Computed values

With SevenNet-l3i5 (machine-learned potential), we obtain for ordered ZnS0.25Se0.25Te0.5 (Amm2) a formation energy of -0.58 eV per atom.

With HSE12s, we obtain for TaNb<sub>9</sub>(110) (No. 123) (6.9 Å thick film) (remark: doubtful) a density of states within about 0.2 eV of the Fermi level of 1.107 states/eV per atom.

With HSE, we obtain for GaBP<sub>2</sub>(11-20) (No. 156) (5.2 Å thick film) a surface energy of 0.69 J/m².

Calculations on W<sub>2</sub>MoCo<sub>3</sub>(110) (No. 25) (8.5 Å thick film) with LDA (remark: doubtful: it includes the strain energy of another functional's geometry) yield a surface energy of 2.96 J/m².

With HSE, we obtain for the point defect Cu<sub>Cd</sub> (site 4 of 4) in Cd<sub>6</sub>SeTe<sub>5</sub> (No. 146) (1/12 substitution) a theoretical gap between filled and empty levels of 0.000 eV.

Calculations on SrI2 (Pbca) with GAM (remark: doubtful: it includes the strain energy of another functional's geometry) yield a formation energy of -1.66 eV per atom. Experiment gives it a formation enthalpy of -558.1 kJ/mol (298 K).

With r²SCAN, we obtain for Na<sub>2</sub>LiPSe<sub>4</sub>(100) (No. 82) (7.1 Å thick film) a surface energy of 0.22 J/m².

With r2SCAN+D3(BJ)-ATM, we obtain for the point defect v<sub>Ta</sub> (q = 0) in TiHfTaSe<sub>6</sub> (No. 1) (36-atom cell, chemical potentials of the pure elements) (remark: doubtful: it includes the strain energy of another functional's geometry) a formation energy of 3.51 eV.

Calculations on TaNiSi (No. 189) with GGA-PBEsol yield an elastic constant C33 of 344.6 GPa, an elastic constant C44 of 154.7 GPa, a Poisson's ratio (Hill average) of 0.276, a longitudinal speed of sound in a polycrystal of 5.902 km/s, a transverse speed of sound in a polycrystal of 3.284 km/s and an elastic Debye temperature of 460.4 K.

Calculations on the (100) surface of Tm2Au2In (P4/mbm) (3.9 Å film) with LDA yield a net magnetic moment of 0.47 μB per atom.

With r²SCAN, we obtain for K<sub>2</sub>CdSiTe<sub>4</sub>(100) (No. 121) (8.5 Å thick film) an ionization potential of 5.59 eV.

With PET-OMat-S (machine-learned potential), we obtain for Sn<sub>3</sub>Ge<sub>3</sub>S<sub>4</sub>Te<sub>2</sub> (No. 8) a formation energy of -0.26 eV per atom.

With GGA-PBEsol, we obtain for the point defect Ge<sub>Si</sub> in Rh<sub>4</sub>NiSi<sub>2</sub> (No. 166) (1/8 substitution) a substitution energy of 0.86 eV.

With HSE, we obtain for the point defect v<sub>Ac</sub> (q = 0) in a sheet of AcFBrI (36 atoms per supercell) (remark: doubtful) an electron affinity of 5.57 eV.

With BLYP, we obtain for the point defect O<sub>i</sub> (q = 0) in RuRh<sub>7</sub> (No. 225) (32-atom simulation cell, Rh-rich chemical potentials) (remark: doubtful: it includes the strain energy of another functional's geometry) a formation energy of 2.13 eV.

Calculations on BaPd<sub>2</sub>Al(100) (No. 59) (4.3 Å thick film) with r²SCAN yield a surface energy of 0.92 J/m².